Compound  Space group  Case  Method  Result
α-potassium borohydride  No. 216  -2% uniaxial strain along [110]  WC  directionally averaged hole effective mass (harmonic mean) 1.426 m0; strain-induced change in total energy 0.534 meV/atom; σ_uniaxial (tensile > 0) -0.476 GPa
B3NP2  No. 44  +3% biaxial strain in the (100) plane  PET-OMAD-S (machine-learned potential)  atomic volume 10 A^3/atom